Simulation summary

VW3Co4Ge4 in Pm; SOGGA (remark: doubtful: it includes the strain energy of another functional's geometry); E_f: -0.2 eV/atom
CaBiO3 in P21/c; PBEsol; E_f: -1.9 eV/atom